Calculations on an O atom (bonded to 1 In, 1 Ga and 2 Zn; 3.27 Å from the defect) at an O vacancy holding one H (charge -1; as H on metal; the missing O was bonded to 1 In, 1 Ga and 2 Zn; nearest metals Zn at 1.9 Å, Zn at 2.1 Å, In at 2.7 Å, Ga at 2.7 Å and Zn at 3.1 Å) in InGaZnO₄ (amorphous) with LAK on r2SCAN geometries (remark: such values missed their lab check; a learned potential made the glass; metals trap two of the electrons, and in HSE06 such forms are almost never as stable as charge +1) yield a ¹⁷O quadrupole coupling constant (C_Q) of 2.05 MHz.